MnFe₂Co₂Ni₇ (P4/mmm, no. 123) by BEEF-vdW => mean density of states in a window of roughly ±0.4 eV centred on EF 0.863 states/eV per atom, DOS spin polarization near EF -32.02 %, max. atomic spin moment ms 3.220 Bohr magnetons
Ru₂PtNiAl₄ (P4mm, no. 99), Ru-site Mn (14-fold site), 1/8 substitution by HSE06 (remark: doubtful) => mean density of states in a window of roughly ±0.4 eV centred on EF 0.251 states/eV per atom, net magnetic moment of the simulation cell (spin only) 4.084 Bohr magnetons
TaMo₃Se₈ (Imm2, no. 44), Mo-site Bi (site 2 of 2), 1/6 substitution by MS-PBEl => mean density of states in a window of roughly ±0.4 eV centred on EF 0.481 states/eV per atom
LaScGa₂ (P4/mmm, no. 123) by HSE06 => mean density of states in a window of roughly ±0.4 eV centred on EF 0.452 states/eV per atom